Calculated properties

Q: What does ωB97M-V//ωB97X-D3(BJ) give for the insertion reaction In(CH3)3 + SiHCl → In(SiHClCH3)(CH3)2 in the gas phase?
A: The enthalpy change from reactants to products at 298 K is -228.2 kJ/mol, the ΔG_rxn (100 °C, 1 bar) is -168.6 kJ/mol, the ΔG_rxn (200 °C, 1 bar) is -152.1 kJ/mol, the ΔG_rxn (300 °C, 1 bar) is -135.5 kJ/mol and the ΔG_rxn (400 °C, 1 bar) is -119.1 kJ/mol.

Q: What does HSE06 give for the indium–fluorine complex (In(Ga)–F(i)) in α-GaN (charge 0, spin 1/2, about C1 symmetry, nucleus: N with 4 Ga at 1.93 to 1.95 Å, 2.77 Å from the atom with the most spin) (remark: this charge is never the stable one)?
A: The principal component of A(¹⁴N) with the smallest absolute value is 6.24 MHz, the nitrogen-14 hyperfine interaction tensor eigenvalue with the middle absolute value is 6.28 MHz, the principal ¹⁴N hyperfine coupling constant of largest magnitude is 14.0 MHz and the part of the ¹⁴N hyperfine constant a_iso due to core-electron spin polarization is -2.38 MHz.

Task: estimate the rev-vdW-DF2 with HSE06 band edges result for hydrogen at the sulfur position in stibnite (Sb2S3) (4c site, 3 antimony neighbours, average distance 2.75 Å, chemical potentials fixed at the pure-element values) (remark: not checked against measurements).
Answer: formation energy with the Fermi level at midgap 1.40 eV and stable charge state q at midgap E_F 1 e

Task: estimate the HSE06 on r2SCAN geometries result for an O atom (bonded to 2 In and 1 Zn; 3.25 Å from the defect) at an O vacancy with one H 6.0 Å away (charge -1; as H on metal; the missing O was bonded to 1 In and 2 Ga; the metals nearest to the vacant site are In at 2.0 Å, Zn at 2.3 Å, Ga at 2.5 Å, Ga at 3.0 Å and In at 3.1 Å) in a-In–Ga–Zn–O with cation ratio In:Ga:Zn = 2:3:1 (remark: such values missed their lab check; a learned potential made the glass; it may ionize in a larger cell; metals trap two of the electrons, and in HSE06 such forms are almost never as stable as charge +1).
Answer: ¹⁷O quadrupolar coupling constant C_Q 5.47 MHz

Task: estimate the r2SCAN+rVV10 result for the reaction Si-O + H2S → Si-SH + H-O of one molecule with one Si-O bond in OSG network (SiCOH) of composition Si22C22O33H66 with as many CH3 groups as silicon atoms (at one 1.65 Å bond picked for a low product, with the attacked Si bonded to 3 O and 1 C, and the leaving O to 2 Si at an angle of 128° to the bond, at the transition state) (remark: the glass is a bond-switching model).
Answer: r(Si_attacked–O_leaving) 2.12 Å, r(Si_attacked–S_molecule) 2.40 Å, r(S_mol···H_transferred) 1.95 Å and O(leaving)–H(transferred) distance 1.01 Å

Q: What does LDA give for Hf-doped wurtzite Al0.75Sc0.25N with Hf on 6.25% of cation sites and charge-compensating vacancies on 2.08% of cation sites ((0001) thin film, -2% epitaxial strain, one Al32Sc12Hf3N48 SQS supercell, lowest unconstrained path found for ferroelectric switching of 48 f.u.) (remark: not checked against measurements)?
A: The ΔE_sw (switching barrier) is 70.4 meV per formula unit.

Task: estimate the binary-encounter-Bethe (BEB) theory on G0W0 levels//ωB97X-D3(BJ) result for gaseous InCl2(dmae) (name: dichloro(2-dimethylaminoethoxo)indium) (remark: not checked against measurements).
Answer: total ionization cross section at an incident electron energy of 10 eV 0.00806 Å², total ionization cross section at an incident electron energy of 12 eV 0.737 Å², total ionization cross section at an incident electron energy of 15 eV 3.42 Å², total ionization cross section at an incident electron energy of 20 eV 8.85 Å², total ionization cross section at an incident electron energy of 30 eV 16.9 Å² and total ionization cross section at an incident electron energy of 50 eV 23.9 Å²

Task: estimate the r2SCAN+rVV10 result for Ho-doped polar orthorhombic ZrO2 (Pca2₁) with Ho on 6.25% of cation sites and charge-compensating vacancies on 1.56% of O sites (0 GPa, one Zr30Ho2O63 quasirandom supercell, spatially uniform +P to −P switching, cross-plane oxygen motion through Pbcm) (remark: this method missed its lab check; real films switch at far lower fields).
Answer: intrinsic coercive field from the maximum slope of the switching path, forward 15.3 MV/cm and intrinsic coercive field from the maximum slope of the switching path, backward 14.0 MV/cm

Q: What does r2SCAN + Landauer transport give for O impurity at the fcc Ir Σ9 (221)[1-10] symmetric tilt GB (replacing Ir, 1.13 solute atoms per nm²) (remark: this method missed its lab check on pure metals' clean boundaries; may not be converged)?
A: The excess specific resistance relative to the clean boundary is 0.052 fΩ m², the AR is 0.686 fΩ m², the mean electron reflectance is 57.3 % and the Landauer conductance per unit area is 0.8353 ×10¹⁵ S/m².

Q: What does r2SCAN with half a core hole give for an O atom (neighbours In at 2.05 Å (which has 4 O), Zn at 2.08 Å (5 O), In at 2.20 Å (6 O), In at 2.26 Å (6 O); 1.77 Å from the defect) at an O vacancy (charge +2; the missing O was bonded to 4 In; nearest metals In at 2.0 Å, In at 2.2 Å, In at 2.3 Å, In at 2.3 Å and Ga at 3.4 Å) in a-In–Ga–Zn–O with cation ratio In:Ga:Zn = 10:1:1 (1 eV smearing, energy calibration from the experimental ZnO peak position) (remark: not checked against measurements; a learned potential made the glass)?
A: The oxygen K-edge photoabsorption cross section at peak 1 of 3 is 0.92 Mb, the cross section at the 2nd of 3 maxima in the O K-edge NEXAFS is 1.07 Mb and the σ_peak (O K-edge XAS, peak 3 of 3) is 0.41 Mb.

Task: estimate the RPBE on r2SCAN+rVV10 geometries result for single Re atom on freestanding 1H-WSe2 monolayer with two adjacent Se vacancies in the top Se layer (remark: not checked against measurements; assumes that the spin changes freely; leaving the opening costs more).
Answer: E_b(top→bottom) through the sheet, referenced to the landing site 1.63 eV and penetration barrier from below, relative to the landing site 1.18 eV

Q: What does G₀W₀@r2SCAN + r2SCAN relaxation energies give for an interstitial silver atom in cubic CaF2 (remark: a lower state may be missing; the guest may have taken a host atom's site; less sure for a partly filled d or f shell; the host's gap may be too narrow; not converged with the cell's size; not checked against measurements)?
A: The (+1/−1) CTL above the VBM is 8.87 eV.

Q: What does RPBE//rev-vdW-DF2 give for the decomposition of adsorbed Ru(CH3C(CH)C(CH2)CH3)(CO)3 to adsorbed Ru(CO)3 and CH3C(CH)C(CH2)CH3 species on the Al/Ru-terminated (110) surface of RuAl (remark: the barrier may be far too high, as the path may not begin at the reactant's lowest pose)?
A: The barrier height from the adsorbed reactant to the transition state is 0.74 eV.

Q: What does HSE06 give for Ca on Al's site next to Hf on Al's site in wurtzite AlN [P63mc] (charge +1, spin 1/2, about C1 symmetry, nucleus: Al with 4 N at 1.85 to 1.90 Å, 1.9 Å from the atom with the most spin, the lower in isotropic coupling's size of 2 such)?
A: The ²⁷Al C_Q is 6.02 MHz, the electric field gradient asymmetry parameter is 0.84, the site spin magnetisation (Voronoi-cell integration) is -0.004 electrons, the spin-up minus spin-down s occupation in the atom's PAW sphere is -0.003 electrons, the p-projected spin magnetization within the atom's PAW sphere is -0.006 electrons and the integrated d spin density inside the atomic PAW sphere is 0.003 electrons.

Q: What does r2SCAN+rVV10 give for the etch step (*Ge)2(*GeBr)GeBr + H2O(g) + H2O(g) → (*Ge)2(*GeBr)Ge(OH) + HBr(g) + H2O(g) (H2O replacing Br, with a second H2O as the proton's relay) on germanium (100) surface in the 2×1 reconstruction with one bromine atom at each end of every dimer (cell area 1.28 nm²) (remark: the saddle may be that of another motion)?
A: The Ge-O distance at the transition state (a bond that the reaction forms) is 1.81 Å, the O-H distance at the transition state (a bond that the reaction forms) is 1.01 Å, the Br-H distance at the transition state (a bond that the reaction forms) is 1.82 Å, the O···H distance in the TS, shorter of the two bonds that break is 1.12 Å, the O-H distance at the TS (longer of the two bonds cleaved) is 1.71 Å and the scissile Ge–Br bond length in the transition structure is 3.71 Å.

Task: estimate the optB88-vdW//rev-vdW-DF2 result for the surface reaction SiCl4* → SiCl3* + Cl* on silicon-terminated CoSi2(111) precovered with 3.6 CO/nm² (supercell area of 1.12 nm²) (remark: the same calculation in rev-vdW-DF2 missed its lab check on clean surfaces' barriers).
Answer: barrier height from the adsorbed reactant to the transition state 1.27 eV, apparent activation barrier, referenced to the gas-phase reactant 0.65 eV and ΔE_a,app (covered − clean), with gas-phase reference states 0.02 eV

Task: estimate the DD-r2SCAN result for Au on Ga's site in zinc-blende GaP [F-43m] (in its lowest form at each charge) (remark: not checked against measurements).
Answer: principal value of the isotropic elastic dipole tensor, P, for q = -2 and E_F = E_VBM (positive = expansive) 2.0 eV

Task: estimate the r2SCAN with HSE06 band edges result for cobalt at the indium position in Ga1 In1 O4 Zn1 [R3m] (remark: a further charge may be stable; this method missed its lab check).
Answer: highest stable defect charge state 1 e and minimum stable charge state -1 e

Task: estimate the r2SCAN result for Al-site-doped AlP (F-43m) with 7.6×10²⁰ C atoms per cm³ (3.12% of that sublattice) (periodically doped with neutral impurities, r2SCAN cell parameters from before doping, excluding SOC) (remark: not checked against measurements).
Answer: computed average energy above E_v of the dopant-induced gap band in the minority-spin channel 1.76 eV, computed lower edge of the spin-down (minority) in-gap impurity band relative to E_V 1.47 eV, computed height of the minority-spin in-gap dopant band top above the VB edge 1.85 eV, occupancy of the minority-spin in-gap impurity band 11 %, C character of the minority-spin in-gap impurity band 22 % and fraction of the minority-spin in-gap impurity band localized on the nearest neighbors of C 38 %

Q: What does r2SCAN+rVV10 give for SiHCl3* on rutile TiO2(110) chlorinated with 2.6 on-top and 2.6 bridging Cl per nm² (non-dissociative adsorption, θ = 0.87 nm⁻²) (remark: not checked against measurements; depends on the slab's thickness)?
A: The adsorption energy E_ads (negative = exothermic) is -0.65 eV.

Task: estimate the r2SCAN result for a Ga atom (bonded to 4 O; 2.71 Å from the defect) at interstitial H (charge +1; as a hydroxyl; nearest metals Zn at 2.4 Å, Zn at 2.4 Å, In at 2.6 Å, Ga at 2.7 Å and In at 2.9 Å) in a-In–Ga–Zn–O with cation ratio In:Ga:Zn = 5:1:6 (remark: such values missed their lab check; a learned potential made the glass).
Answer: C_Q(⁷¹Ga) 8.9 MHz and quadrupolar asymmetry parameter η_Q 0.62

Q: What does RPBE give for a regular C–O bond in the interfacial region of SiO2 on 4H-SiC(1-100) (0.4 Å into the amorphous SiO2 from interface 1, total charge 0, reaction: C-O + HF → C-F + H-O) (remark: one path at one site in one model; may include a change elsewhere in the stack; not checked against measurements)?
A: The forward barrier height is 1.76 eV, the reverse barrier is 0.74 eV and the reaction energy, ΔE is 1.02 eV.

Q: What does harmonic transition-state theory on rev-vdW-DF2 give for the reaction Al(acac)(CH3)2* → Al(acac)(CH3)* + CH3* on Al-terminated Ni2Al3(10-11) (acac: acetylacetonate) (remark: this method missed its lab check on barriers)?
A: The log10 of the forward rate constant in s⁻¹ at 200 °C is 7.9, the log10 of the forward rate constant in s⁻¹ at 300 °C is 8.6, the log10 of the forward rate constant in s⁻¹ at 400 °C is 9.1, the log10 of the backward rate constant in site⁻¹ s⁻¹ at 300 °C and unit coverages is 5.2 and the log10 of the probability of reaction per surface impingement from the gas at 300 °C is 0.0.

Task: estimate the HSE06 result for B substituting for Si at the Σ3 (111)[1-10] symmetric tilt grain boundary in diamond-cubic Si (charge -1, GB area of 1.16 nm² per solute atom) (remark: not checked against measurements; no finite-size charge correction).
Answer: segregation energy at the preferred site with respect to the substitutional position in bulk Si (negative = exothermic) 0.01 eV